According to r²SCAN+rVV10, a shorted capacitor of wurtzite AlN (0001) between Pd(001) electrodes (8 cation planes thick, fcc Pd strained to fit the film, abrupt single-domain model, at the interface that the polarization points toward) (remark: not checked against measurements) has an areal number density of film Al to electrode Pd contacts of 34.3 per nm², a shortest contact distance between film Al and electrode Pd atoms of 2.55 Å and a mean interfacial bond length between film Al and electrode Pd of 2.75 Å.